DFT results

SCAN run on TiTaSi₄ [No. 22] (remark: doubtful: it includes the strain energy of another functional's geometry) finished: excess enthalpy over a mechanical mixture of Fddd TiSi₂ and Fddd TaSi₂ = -20.80 meV per atom